BLYP predicts that a neutral Ge vacancy in La2AuGe in P4/mmm (32-atom cell) has a density of states within about 0.4 eV of the Fermi energy of 0.906 states/eV per atom.
HSE predicts that P at the Zn position in tetragonal O4V2Zn (1 out of 4) (remark: not the ground state) has a density of states within about 0.4 eV of the Fermi energy of 0.005 states/eV per atom, a total magnetization of the cell of 17 μ_B and a largest on-site spin moment of 2.123 μ_B.
r²SCAN predicts that AuBa in Pnma, #62 has a density of states within about 0.4 eV of the Fermi energy of 0.645 states/eV per atom.
rMS-RPBEl gives Au7Cu8V in C2/m, #12 (widely separated impurity pair) a density of states within about 0.4 eV of the Fermi energy of 0.384 states/eV per atom, a spin polarization P close to the Fermi level of 11.40 %, a total magnetization of the cell of 5.041 μ_B and a largest on-site spin moment of 2.151 μ_B.